According to PBEsol on HSE06 geometries, the Si_Zr–Ti_Zr pair in monoclinic ZrO2 in P21/c (charge -1, spin 1/2, about C1 symmetry, nucleus: Si with 4 O at 1.64 to 1.71 Å and 1 Ti at 2.84 Å, part of the defect, 2.84 Å from the atom with the most spin) (remark: the isotropic part lacks core polarization) has a ²⁹Si isotropic hyperfine coupling constant of -11.1 MHz and a ²⁹Si anisotropic HFCC A_aniso (A∥ = A_iso + 2A_aniso) of -0.50 MHz. According to PBEsol, B at the coincidence interface of Rh(111) with β-Si3N4(0001) (one solute atom per 1.56 nm², matched at 25:3 surface cells, rotated by 30°, Si3N4 strained by 2% and 2%) (remark: the same calculation in r2SCAN missed its lab check; an idealized interface, with no sites tried inside the Si3N4; the fracture surfaces are metastable; includes a transfer of charge that parted faces wouldn't have) has an effect of solute on work of separation, per solute atom, Rice-Wang (positive = cohesion-enhancing, negative = embrittling), Si3N4-side fracture surface carrying the solute of 0.33 eV.